Computed values

SnGeBi4Te8, sheet, biaxial strain ε∥ = +2.4%; r²SCAN; ΔE vs. the undeformed cell: 8.164 meV atom⁻¹; mean normal membrane stress (tension positive): 2.274 N/m
FePdNiPt (P4/mmm), -1.2% biaxial strain in the (001) plane; EAM (force field); ΔE vs. the undeformed cell: 1.834 meV atom⁻¹; mean in-plane stress σ∥ (positive = tensile): -1.962 GPa
monoclinic GeSi2O6 (C2, monoclinic), +3% equibiaxial strain in (001), other strain components zero; SevenNet-l3i5 (machine-learned potential); ΔE vs. the undeformed cell: 5.920 meV atom⁻¹; mean in-plane stress σ∥ (positive = tensile): 2.201 GPa
LaYO3 (P3m1), +2.25% biaxial strain in the (10-10) plane; GGA-PBE; ΔE vs. the undeformed cell: 2.898 meV atom⁻¹; mean in-plane stress σ∥ (positive = tensile): 1.435 GPa
Pb3SnTe4 (P4/mmm), +2.4% biaxial strain in the (001) plane, other dimensions held; AM05 (remark: doubtful); ΔE vs. the undeformed cell: 14.23 meV atom⁻¹
orthorhombic MnVO4 (manganese vanadium oxide) (Pmn2_1, orthorhombic), sheared by +2.25% between the [100] and [001] axes; PET-OMat-S (machine-learned potential); ΔE vs. the undeformed cell: 0.998 meV atom⁻¹; shearing stress: 1.310 GPa
monoclinic BaSrTi2O6 (barium strontium titanium oxide) (Pm, monoclinic), uniaxial [010] strain of +2.25%; PET-OMAD-S (machine-learned potential) (remark: doubtful: the cells may differ in a second way, such as a distortion that only some of them made, so their differences needn't come from the stated change); ΔE vs. the undeformed cell: 4.712 meV atom⁻¹; stress along the uniaxial loading direction (positive for tension): 5.025 GPa
In2AlGaO6 (R3), +2.4% biaxial strain in the (0001) plane, other dimensions held; GGA-PBE (remark: doubtful); ΔE vs. the undeformed cell: 17.00 meV atom⁻¹